F2 Ga2 Mg1 N2 (F-43m, #216) was studied in DFT (r2SCAN) (remark: doubtful), where its hole mass (harmonic mean over directions) equals 0.674 m_e.